Computed values

[r2SCAN+rVV10] C12H14N4O2 (space group #14): computed energy gap = 3.32 eV